First-principles data

Within PBEsol ΔSCF on r²SCAN geometries, a complex of In-site Ti and a native O interstitial (Ti<sub>In</sub>–O<sub>i</sub>) in bixbyite In<sub>2</sub>O<sub>3</sub> (charge -1, on the In site with 6 O at 2.13 to 2.23 Å, atom: In with 7 O at 2.14 to 2.32 Å, 2.2 Å from the defect) (remark: such values missed their lab check, which had only other elements) is found to have a core-level In 3d binding-energy shift (relative to the same site in the perfect crystal) of -0.49 eV and a core-level In 3d binding-energy shift (relative to the mean over In's sites in the perfect crystal) of -0.48 eV.